| Formula | Symmetry | Case | Theory | Result |
|---|---|---|---|---|
| ZrFeCo | Imma | - | r2SCAN+DMFT at 600 K with a fixed double counting | relative resistivity variation (assumed scattering rate 1/τ → 0.1/τ) 39 %; paramagnetic DMFT electronic thermal conductivity at 600 K 15.7 W/m-K |
| MnCd | Pm-3m | - | r2SCAN+DMFT at 600 K with a fixed double counting | relative resistivity variation (assumed scattering rate 1/τ → 0.1/τ) 1 %; DMFT power factor in the paramagnetic state at 600 K 6.0 μW/(cm K²); paramagnetic DMFT electronic thermal conductivity at 600 K 8.7 W/m-K |
| La2MgNi9 | R3m | - | r2SCAN+DMFT at 600 K with a fixed double counting | relative resistivity variation (assumed scattering rate 1/τ → 0.1/τ) 73 % |
| Co4N | Pm-3m | - | r2SCAN+DMFT at 600 K with a fixed double counting | relative resistivity variation (assumed scattering rate 1/τ → 0.1/τ) 40 %; DMFT power factor in the paramagnetic state at 600 K 0.7 μW/(cm K²); paramagnetic DMFT electronic thermal conductivity at 600 K 22.8 W/m-K |
| Mn4Fe2Ga3 | I4/mmm | double counting: fixed, bands: r2scan, kelvin: 600 | r2SCAN+DMFT at 600 K with a fixed double counting | relative resistivity variation (assumed scattering rate 1/τ → 0.1/τ) 1 %; DMFT power factor in the paramagnetic state at 600 K 0.1 μW/(cm K²); electronic thermal conductivity at 600 K from DMFT 8.92 W/m-K |
| Fe3B4 | Immm | - | r2SCAN+DMFT at 600 K with a fixed double counting | relative resistivity variation (assumed scattering rate 1/τ → 0.1/τ) 33 %; paramagnetic DMFT electronic thermal conductivity at 600 K 15.6 W/m-K |
| Fe5C2 | C2/c | - | r2SCAN+DMFT at 600 K with a fixed double counting | relative resistivity variation (assumed scattering rate 1/τ → 0.1/τ) 10 %; DMFT power factor in the paramagnetic state at 600 K 0.0 μW/(cm K²); paramagnetic DMFT electronic thermal conductivity at 600 K 16.0 W/m-K |
| MnRuGe | C2/m | - | r2SCAN+DMFT at 600 K with a fixed double counting | relative resistivity variation (assumed scattering rate 1/τ → 0.1/τ) 7 %; DMFT power factor in the paramagnetic state at 600 K 0.1 μW/(cm K²); electronic thermal conductivity at 600 K from DMFT 10.04 W/m-K |
| CaRhO3 | Cmcm | - | r2SCAN+DMFT at 600 K | relative resistivity variation (assumed scattering rate 1/τ → 0.1/τ) 48 % |
| Th6Mn23-type Lu6Fe23 | Fm-3m | j: 1.2, double counting: fixed, bands: r2scan, kelvin: 600 | r2SCAN+DMFT at 600 K with J = 1.2 eV and a fixed double counting | relative resistivity variation (assumed scattering rate 1/τ → 0.1/τ) 1 %; DMFT power factor in the paramagnetic state at 600 K 0.0 μW/(cm K²); paramagnetic DMFT electronic thermal conductivity at 600 K 10.0 W/m-K |
| ScFe2Si2 | Pbcm | - | r2SCAN+DMFT at 600 K with a fixed double counting | relative resistivity variation (assumed scattering rate 1/τ → 0.1/τ) 5 %; paramagnetic DMFT electronic thermal conductivity at 600 K 2.1 W/m-K |
| Cu3RuO6 | R-3 | - | r2SCAN+DMFT at 600 K | relative resistivity variation (assumed scattering rate 1/τ → 0.1/τ) 10 %; paramagnetic DMFT electronic thermal conductivity at 600 K 4.6 W/m-K; DMFT power factor in the paramagnetic state at 600 K 1.6 μW/(cm K²) |